Calculated properties

willemite-II N<sub>4</sub>Si<sub>3</sub>; PET-MAD-S 1.6+D3(BJ) (machine-learned potential); relative energy E<sub>rel</sub> (reference: P63/m structure) 82.67 meV atom⁻¹
Ge<sub>3</sub>N<sub>4</sub> [I-43d]; PBE (remark: doubtful: it includes the strain energy of another functional's geometry); relative energy E<sub>rel</sub> (reference: P63/m structure) 56.51 meV atom⁻¹
gamma-N<sub>4</sub>Sn<sub>3</sub>; PBEsol; relative energy E<sub>rel</sub> (reference: P63/m structure) -148.1 meV atom⁻¹